Computed values

[ωB97M-V//ωB97X-D3(BJ)] gas-phase dissociation GeMe3(OiPr) → GeMe2(OiPr) + CH3 (remark: not checked against measurements): bond cleavage energy at 0 K = 3.41 eV
[r2SCAN-D4//ωB97X-D3(BJ)] gas-phase dissociation Mo(CO)4(NMe3) → Mo(CO)3(NMe3) + CO (remark: not checked against measurements): bond cleavage energy at 0 K = 1.69 eV
[CCSD(T)//ωB97X-D3(BJ)] gas-phase dissociation CF2=C=CF2 → C3F3 + F, parent molecule: tetrafluoroallene (remark: not checked against measurements): bond cleavage energy at 0 K = 5.05 eV
[ωB97M-V//ωB97X-D3(BJ)] CI2 + I channel of gas-phase CI3 dissociation (remark: not checked against measurements): bond cleavage energy at 0 K = 1.87 eV
[PBE0-D3(BJ)//ωB97X-D3(BJ)] the gas-phase dissociation EtCOOH → CH2C(O)OH + CH3, parent molecule: propionic acid (remark: not checked against measurements): bond cleavage energy at 0 K = 3.58 eV
[r2SCAN-D4//ωB97X-D3(BJ)] Sc(NH2)3(g) dissociating to Sc(NH2)2(g) and NH2(g) (remark: not checked against measurements): bond cleavage energy at 0 K = 4.22 eV
[ωB97M-V//ωB97X-D3(BJ)] CF3CHFCF2 + F channel of gas-phase CF3CHFCF3 dissociation, parent molecule: 1,1,1,2,3,3,3-heptafluoropropane (remark: not checked against measurements): bond cleavage energy at 0 K = 5.32 eV
[CCSD(T)//ωB97X-D3(BJ)] Co(CO)2(NO)(g) dissociating to Co(CO)(NO)(g) and CO(g) (remark: not checked against measurements; some of this molecule's thresholds have a large triples correction): bond cleavage energy at 0 K = 1.62 eV